α-quartz O2Si, complex formed by a magnesium substitutional on silicon and a nitrogen substitutional on oxygen, charge -1, spin 1, about C1 symmetry, nucleus: O with 1 Si at 1.56 Å and 1 Mg at 1.86 Å, 2.85 Å from the atom with the most spin; DD-PBE0 on HSE06 geometries; isotropic part of the ¹⁷O hyperfine tensor -7.68 MHz; axial component of the ¹⁷O hyperfine tensor, (A∥ − A_iso)/2 -2.53 MHz; e²qQ/h for ¹⁷O -2.59 MHz; Voronoi spin population of the atom 0.027 electrons
monoclinic O2Zr, copper substitutional on zirconium, charge +1, spin 1, about C1 symmetry, nucleus: O with 2 Zr at 2.07 to 2.10 Å and 1 O at 2.30 Å, 2.72 Å from the atom with the most spin; HSE06 (remark: a lower, rearranged state exists); isotropic part of the ¹⁷O hyperfine tensor -23.0 MHz; axial component of the ¹⁷O hyperfine tensor, (A∥ − A_iso)/2 -57.4 MHz; e²qQ/h for ¹⁷O -12.4 MHz; ηQ 0.27; Voronoi spin population of the atom 0.747 electrons; local s-channel spin population (PAW-sphere projection) 0.011 electrons